Calculated properties

At the LDA level, monoclinic Cu4O8SiSn (space group P2/m) ((001)-plane biaxial strain: -1.5%) (remark: doubtful: the average over energy may be far from the value at the Fermi level itself, and can even change the other way) shows a density of states within about 0.4 eV of the Fermi level of 0.551 states/eV per atom.

At the LDA level, V4SeTe7 (space group P3m1) shows a density of states within about 0.4 eV of the Fermi level of 0.772 states/eV per atom, a spin polarisation near the Fermi level of -10.27 % and a largest spin moment on one atom of 0.556 μB.

According to r²SCAN, Ru2PtNiSi8 (space group R3m) has a density of states within about 0.4 eV of the Fermi level of 0.312 states/eV per atom.

At the r2SCAN+D3(BJ) level, orthorhombic Mo3NbS8 (space group Pmm2) ((010)-plane biaxial strain: +1.2%) shows a density of states within about 0.4 eV of the Fermi level of 0.217 states/eV per atom, an energy relative to the unstrained cell of 4.086 meV/atom and a mean in-plane stress, positive in tension of 3.203 GPa.

According to GGA-PBEsol, H3Cu2O3Br (space group R-3m) (on the lattice of H3Cu2O3Cl) has a density of states within about 0.4 eV of the Fermi level of 0.431 states/eV per atom.

According to GGA-PBE, MoC (space group P3m1) (+3% biaxial strain in the (0001) plane) (remark: doubtful: the average over energy may be far from the value at the Fermi level itself, and can even change the other way) has a density of states within about 0.4 eV of the Fermi level of 0.445 states/eV per atom.

According to rSCAN, monoclinic Au8CaHfSb4 (space group C2/m) has a density of states within about 0.4 eV of the Fermi level of 0.342 states/eV per atom.

According to GGA-PBEsol, MoAs (space group P63/mmc) has a density of states within about 0.4 eV of the Fermi level of 0.508 states/eV per atom.

At the WC level, hexagonal N6W5 (space group P6_3/mcm) shows a density of states within about 0.4 eV of the Fermi level of 0.159 states/eV per atom.

At the PW91 level, ZrHfMo4N6 (space group P-3m1) shows a density of states within about 0.4 eV of the Fermi level of 0.366 states/eV per atom.

According to GGA-PBE, monoclinic Co3Ni4PtSi4 (space group Pm) (remark: doubtful) has a density of states within about 0.4 eV of the Fermi level of 0.623 states/eV per atom.

According to PBE+D3(BJ), monoclinic S6Se2Sn3V (space group P2/m) ((001)-plane biaxial strain: +1.6%) has a density of states within about 0.4 eV of the Fermi level of 0.377 states/eV per atom, a spin polarisation near the Fermi level of 48.04 %, a largest spin moment on one atom of 0.858 μB, an energy relative to the unstrained cell of 4.211 meV/atom and a mean in-plane stress, positive in tension of 1.791 GPa.